DFT results

r²SCAN gives AlO(OH) [Pmn21] an electron mass (along a) of 0.40 m_e, an electron mass (along c) of 0.40 m_e and an electron mass (along b) of 0.42 m_e.
HSE06 predicts that Lu2Mo3O12 [Pbcn] has a calculated band gap of 5.49 eV.